[LDA] RbNaZnS2 (space group C2/c), Ag substituting for Zn, 1 in 6 (remark: doubtful: it includes the strain energy of another functional's geometry): substitution energy = 2.22 eV
[HSE06] SnZnCrSe4 (space group Imma), Ga substituting for Sn, 1 in 4: substitution energy = -0.91 eV
[HSE06] Cu3Au-type TiPt3, point defect Nb_Ti, 1 of 8 replaced: substitution energy = 1.41 eV
[PBEsol] TiMo5Al2 (space group R-3m), Zn substituting for Al, 1 in 8: substitution energy = 0.94 eV